Simulation summary

CuGeAsS (space group R3m) by DFT-LDA (remark: doubtful: it includes the strain energy of another functional's geometry) → heat of formation -0.21 eV atom⁻¹
Mg2La3In (space group P4/mmm), (110) surface, 13.8 Å film by r2SCAN meta-GGA → average nearest-neighbour interatomic distance 3.344 angstrom, z_max − z_min of the slab's atomic positions 11.47 angstrom, minimum nearest-neighbour distance 3.273 angstrom
K4Ag3AuC8 (space group Fmmm) by HSE06 hybrid DFT → ρ 3.064 g/cm^3, average nearest-neighbour interatomic distance 1.939 angstrom, unit cell dimension a 10.41 angstrom, b-axis length 10.51 angstrom, c lattice constant 15.31 angstrom, average nearest-neighbor distance around Ag (CN = 2) 2.008 angstrom
LaZrTe3 (space group C2/m), (110) surface, 7.8 Å film by r²SCAN+SOC → IP 4.57 eV
(101)-oriented PdIn₄ surface (space group P4/nbm, #125), 8.5 Å slab by rMS-RPBEl → electronic DOS in a window of about ±0.2 eV centered on the Fermi energy 0.480 states/eV per atom
YRuGa₃ (space group Pm3̄m, #221), Al(Ga) (14-fold site), sublattice concentration 1/18 by r2SCAN meta-GGA → electronic DOS in a window of about ±0.4 eV centered on the Fermi energy 0.400 states/eV per atom
KRbSn₂S₂O (space group C2/m, #12) by MACE-MPA-0 (machine-learned potential) (remark: doubtful: it relaxed to a cell whose proportions differ from the given one's by over 8%) → polycrystalline shear modulus in the Voigt-Reuss-Hill approximation 8.25 GPa, E_Hill 21.72 GPa, highest phonon frequency at q = 0 for the cell used in the calculation 553.2 cm-1, mixing energy relative to KRbSn₂O₃ and KRbSn₂S₃ in the R3̄m structure -3.757 meV per atom, ν (Hill average) 0.316, polycrystalline longitudinal elastic wave velocity vl 3.093 km/s
Ta10W (space group C2/m), (001) surface, 12.3 Å film by r²SCAN+D3(BJ)-ATM (remark: doubtful: it includes the strain energy of another functional's geometry) → surface energy σ 3.23 J m⁻²
(001)-oriented Rh₂Pt₅ surface (space group C2/m, #12), 6.1 Å slab by DFT (PBEsol) → surface energy σ 2.44 J m⁻²
HfAg (space group P4/nmm), (001) surface, 13.1 Å film by r²SCAN+SOC → surface energy σ 2.90 J m⁻²
Hf₆HgPb₂ (space group P6̄2m, #189) by PET-OMAD-S (machine-learned potential) (remark: doubtful: it relaxed to a cell whose proportions differ from the given one's by over 8%) → bulk elastic modulus 111 GPa
SnPt₇Al₄ (space group Cm, #8), dopants on nearby sites by OFR2 → electronic DOS in a window of about ±0.4 eV centered on the Fermi energy 0.318 states/eV per atom
FeIr₃ (space group P4/mmm, #123), Sb(Ir) (site 2 of 2), sublattice concentration 1/24 by HSE06 hybrid DFT → electronic DOS in a window of about ±0.4 eV centered on the Fermi energy 0.629 states/eV per atom, spin polarization near EF -2.89 %, largest on-site spin moment 3.629 Bohr magnetons
(001)-oriented Ni₈InSn₂ surface (space group Immm, #71), 16.4 Å slab by OFR2 (remark: doubtful: it includes the strain energy of another functional's geometry) → surface energy σ 1.98 J m⁻²
Ca₄Zn₄As₃PH₄ (space group Cm, #8) by DFT (PBEsol) → heat of formation -0.69 eV atom⁻¹
CaSb₂F₁₂, V(F)× (site 1 of 6) in a sheet, 30-atom supercell by SOGGA (remark: doubtful) → IP 7.79 eV
Fe, thin film exposing the (0001) face, thickness t ≈ 8 Å by r2SCAN meta-GGA → electronic DOS in a window of about ±0.2 eV centered on the Fermi energy 1.069 states/eV per atom, spin polarization near EF -75.05 %, largest on-site spin moment 2.801 Bohr magnetons
(112̄0)-oriented CsIF₆ surface (space group R3̄, #148), 4.1 Å slab by HISS → theoretical Eg (direct) 5.598 eV
NaCN₄H₃O (space group Pmma, #51), two-dimensional crystal, 1 ML by HSE06+D3 → IP 7.26 eV
Fr₂AgAsBr₆ (space group Fm3̄m, #225), Ba(Fr), sublattice concentration 1/8 by r2SCAN meta-GGA → unit cell dimension a 11.00 angstrom, average distance from the dopant site to its 12 nearest neighbors 3.719 angstrom, relative variation of the volume per atom -0.611 %
V2MoGe6 (space group C222), (001) surface, 13.2 Å film by HSE12s (remark: doubtful) → vacuum work function 4.69 eV
(010)-oriented Fe₂Pt₂PdNi surface (space group Cm, #8), 5.7 Å slab by EAM (force field) → surface energy σ 2.29 J m⁻²
Co2Al5 (space group P63/mmc), Ga substituting for Co (12-fold site), 1 in 8 by r2SCAN meta-GGA → unit cell dimension a 7.702 angstrom, c lattice constant 7.544 angstrom, average distance from the dopant site to its 12 nearest neighbors 2.683 angstrom, relative variation of the volume per atom 2.787 %
(001)-oriented K₄InBr₅ surface (space group I4/m, #87), 9.8 Å slab by HSE06 hybrid DFT → electron affinity χ 1.54 eV